crystal & space group & case & method & result & expt. \\
\hline
SrCaGa$_{4}$O$_{8}$ & #4 & - & DFT-r2SCAN & density 4.56 g/cm³; energy above competing phases 9 meV/atom; cohesive energy 5.13 eV/atom & - \\
LiBaCu$_{4}$V$_{3}$O$_{13}$ & #11 & - & r2SCAN+U & density 4.75 g/cm³; energy above competing phases 16 meV/atom & - \\
AgCu2SbSe4 & I-42m & - & DFT-r2SCAN & density 5.78 g/cm³; energy above competing phases 15 meV/atom; cohesive energy 3.12 eV/atom & - \\
phenakite (Be$_{2}$SiO$_{4}$) & - & - & DFT-r2SCAN & density 2.97 g/cm³; energy above competing phases -15 meV/atom; cohesive energy 6.39 eV/atom & density 2.96 g/cm³ (phenacite, from X-ray cell) \\
Rh3Sn4 & C2/m & - & DFT-r2SCAN & density 9.29 g/cm³; energy above competing phases 46 meV/atom; cohesive energy 4.57 eV/atom; states at Fermi level 0.45 per eV per atom & - \\
In$_{3}$PTe$_{3}$ & #160 & - & r2SCAN+rVV10 & density 5.48 g/cm³; energy above competing phases 35 meV/atom; cohesive energy 3.08 eV/atom & - \\
Ba$_{4}$Zr$_{3}$O$_{10}$ & #139 & - & r2SCAN+rVV10 & density 6.15 g/cm³; energy above competing phases 0 meV/atom; cohesive energy 6.81 eV/atom & - \\
RbGe & #142 & - & DFT-r2SCAN & density 3.77 g/cm³; energy above competing phases 10 meV/atom; cohesive energy 2.58 eV/atom & RbGe (cubic, P-43n): density 3.63 g/cm³ \\
K$_{2}$Zn$_{6}$O$_{7}$ & #58 & without spin polarization & DFT-r2SCAN & density 4.94 g/cm³; cohesive energy 3.61 eV/atom & - \\
Cu$_{2}$ZnSnSe$_{2}$S$_{2}$ & #31 & - & DFT-r2SCAN & density 5.17 g/cm³; energy above competing phases 21 meV/atom; cohesive energy 3.44 eV/atom & - \\
Fe$_{6}$AlGe & #123 & - & DFT-r2SCAN & density 7.45 g/cm³; energy above competing phases 32 meV/atom; cohesive energy 4.53 eV/atom; states at Fermi level 0.55 per eV per atom & - \\
Li$_{2}$C$_{6}$N$_{9}$H$_{2}$Cl & #1 & - & r2SCAN+rVV10 & density 1.98 g/cm³; energy above competing phases 42 meV/atom; cohesive energy 5.27 eV/atom & - \\